Mg2Zn4Se3Te3 (Cm), Sb_Te center (next to 4 Zn), 1 in every 9 substituted; MACE-MPA-0 (machine-learned potential); substitution energy E_sub 1.35 eV